| formula | case | theory | remark | negative of the energy of occupied level 15 relative to vacuum, counted from the highest, degenerate levels grouped [eV] | negative of the energy of occupied level 16 relative to vacuum, counted from the highest, degenerate levels grouped [eV] | negative of the energy of occupied level 17 relative to vacuum, counted from the highest, degenerate levels grouped [eV] | negative of the energy of occupied level 18 relative to vacuum, counted from the highest, degenerate levels grouped [eV] | negative of the energy of occupied level 19 relative to vacuum, counted from the highest, degenerate levels grouped [eV] | negative of the energy of occupied level 20 relative to vacuum, counted from the highest, degenerate levels grouped [eV] |
|---|---|---|---|---|---|---|---|---|---|
| gaseous Htriaz | name: 1,3-diisopropyltriazene | G0W0@ωB97X-D3(BJ)//ωB97X-D3(BJ) | not checked against measurements | 20.1 | 21.1 | 22.4 | 24.4 | 25.4 | 28.0 |